{"compound": "Tb6FeBi2", "space_group": "P-62m", "method": "PBEsol", "remark": "doubtful", "mean density of states in a window of roughly ±0.2 eV centred on EF [states/eV per atom]": 5.144, "spin polarisation near the Fermi level [%]": -82.11, "maximum spin magnetic moment on a single atom [Bohr magnetons]": 5.992}